Computed values

Task: estimate the PET-MAD-S 1.6 (machine-learned potential) result for hexagonal Ca<sub>2</sub>LaGa<sub>6</sub> [P6/mmm] (remark: without LO-TO splitting).
Answer: ω<sub>max</sub>(Γ) 233 cm^-1

Task: estimate the DFT-PBEsol result for monoclinic Ca<sub>2</sub>Cu<sub>2</sub>Si [C2/c] (remark: without LO-TO splitting).
Answer: ω<sub>max</sub>(Γ) 298 cm^-1

Task: estimate the MEAM (force field) result for tetragonal FeCo<sub>2</sub>Ni [P4mm] (remark: without LO-TO splitting).
Answer: ω<sub>max</sub>(Γ) 277 cm^-1

Q: What does DFT-PBEsol give for Ag3CuAl2 [P4mm] (remark: without LO-TO splitting)?
A: The ω<sub>max</sub>(Γ) is 264 cm^-1.

Task: estimate the MACE-MPA-0 (machine-learned potential) result for rhombohedral RhCo<sub>3</sub>Pt [R3m] (remark: without LO-TO splitting).
Answer: ω<sub>max</sub>(Γ) 237 cm^-1

Task: estimate the DFT-PBEsol result for orthorhombic Sc<sub>2</sub>SbBi [Pbcm] (remark: without LO-TO splitting).
Answer: ω<sub>max</sub>(Γ) 268 cm^-1

Q: What does SevenNet-l3i5 (machine-learned potential) give for Ba3MgAg2 [P4/mmm] (remark: without LO-TO splitting)?
A: The ω<sub>max</sub>(Γ) is 143 cm^-1.

Q: What does PET-OMat-S (machine-learned potential) give for cubic MgPtIn [F-43m] (remark: without LO-TO splitting)?
A: The ω<sub>max</sub>(Γ) is 215 cm^-1.

Task: estimate the DFT-PBEsol result for Pt2AgB [R3m] (remark: without LO-TO splitting).
Answer: ω<sub>max</sub>(Γ) 483 cm^-1

Task: estimate the PET-MAD-S 1.6 (machine-learned potential) result for tetragonal Ti<sub>2</sub>TaSi<sub>2</sub> [P4/mbm] (remark: without LO-TO splitting).
Answer: ω<sub>max</sub>(Γ) 440 cm^-1

Task: estimate the DFT-PBEsol result for monoclinic In<sub>2</sub>GaAlSe<sub>6</sub> [C2/c] (remark: without LO-TO splitting).
Answer: ω<sub>max</sub>(Γ) 386 cm^-1

Q: What does PET-OMat-S+D3(BJ) (machine-learned potential) give for orthorhombic BeHgZnTe<sub>3</sub> [Imm2] (remark: without LO-TO splitting)?
A: The ω<sub>max</sub>(Γ) is 453 cm^-1.

Task: estimate the PET-OMat-S (machine-learned potential) result for Fe2Ni [Pnma] (remark: without LO-TO splitting).
Answer: ω<sub>max</sub>(Γ) 293 cm^-1

Task: estimate the MACE-MPA-0 (machine-learned potential) result for monoclinic Mg<sub>6</sub>SSe<sub>5</sub> [C2/m] (remark: without LO-TO splitting).
Answer: ω<sub>max</sub>(Γ) 314 cm^-1

Q: What does MACE-MPA-0 (machine-learned potential) give for orthorhombic HfZrN<sub>2</sub> [Pmmn] (remark: without LO-TO splitting)?
A: The ω<sub>max</sub>(Γ) is 609 cm^-1.

Q: What does DFT-PBEsol give for Rb3Na2AuSb2 [R-3m] (remark: without LO-TO splitting)?
A: The ω<sub>max</sub>(Γ) is 162 cm^-1.

Q: What does PET-OMAD-S (machine-learned potential) give for tetragonal ZrMoN [P4/nmm] (remark: without LO-TO splitting)?
A: The ω<sub>max</sub>(Γ) is 555 cm^-1.

Task: estimate the PET-OMAD-S (machine-learned potential) result for hexagonal SrGa<sub>5</sub> [P6/mmm] (remark: without LO-TO splitting).
Answer: ω<sub>max</sub>(Γ) 169 cm^-1

Q: What does DFT-PBEsol give for rhombohedral Zr<sub>4</sub>CuC<sub>2</sub>N [R-3m] (remark: without LO-TO splitting)?
A: The ω<sub>max</sub>(Γ) is 576 cm^-1.

Q: What does DFT-PBEsol give for HfAgZn [P4/nmm] (remark: without LO-TO splitting)?
A: The ω<sub>max</sub>(Γ) is 174 cm^-1.

Task: estimate the DFT-PBEsol result for rhombohedral InSbSnS [R3m] (remark: without LO-TO splitting).
Answer: ω<sub>max</sub>(Γ) 244 cm^-1

Q: What does PET-OMat-S+D3(BJ) (machine-learned potential) give for orthorhombic ZrGeSSe<sub>3</sub> [Cmc2<sub>1</sub>] (remark: without LO-TO splitting)?
A: The ω<sub>max</sub>(Γ) is 395 cm^-1.

Task: estimate the DFT-PBEsol result for rhombohedral In<sub>2</sub>Al<sub>2</sub>BAs<sub>5</sub> [R3m] (remark: without LO-TO splitting).
Answer: ω<sub>max</sub>(Γ) 615 cm^-1

Q: What does MACE-MPA-0 (machine-learned potential) give for ScNi8P2 [C2/m] (remark: without LO-TO splitting)?
A: The ω<sub>max</sub>(Γ) is 418 cm^-1.

Task: estimate the DFT (r2SCAN) result for MnFeCoPd [P4mm] (remark: doubtful: it relaxed to a cell whose proportions differ from the given one's by over 8%; without LO-TO splitting).
Answer: ω<sub>max</sub>(Γ) 264 cm^-1

Q: What does PET-MAD-S 1.6 (machine-learned potential) give for tetragonal TiTa<sub>2</sub>Ru<sub>4</sub>Al [P4/mmm] (remark: without LO-TO splitting)?
A: The ω<sub>max</sub>(Γ) is 349 cm^-1.

Task: estimate the PET-OMat-S (machine-learned potential) result for rhombohedral BaMg<sub>2</sub>Ag<sub>2</sub>Ga<sub>2</sub> [R-3m] (remark: without LO-TO splitting).
Answer: ω<sub>max</sub>(Γ) 257 cm^-1

Q: What does DFT-PBEsol give for tetragonal CaMgIn [P4/nmm] (remark: without LO-TO splitting)?
A: The ω<sub>max</sub>(Γ) is 236 cm^-1.

Q: What does MACE-MPA-0 (machine-learned potential) give for orthorhombic HfNb<sub>2</sub>TiO<sub>8</sub> [Imm2] (remark: without LO-TO splitting)?
A: The ω<sub>max</sub>(Γ) is 608 cm^-1.

Q: What does MACE-MPA-0 (machine-learned potential) give for orthorhombic Ti<sub>5</sub>NbZn<sub>6</sub> [Immm] (remark: without LO-TO splitting)?
A: The ω<sub>max</sub>(Γ) is 244 cm^-1.

Q: What does DFT-PBEsol give for hexagonal Ag<sub>3</sub>InGa<sub>3</sub> [P6<sub>3</sub>/mmc] (remark: without LO-TO splitting)?
A: The ω<sub>max</sub>(Γ) is 202 cm^-1.

Task: estimate the DFT-PBEsol result for LaCuAlSi2 [I-4m2] (remark: without LO-TO splitting).
Answer: ω<sub>max</sub>(Γ) 378 cm^-1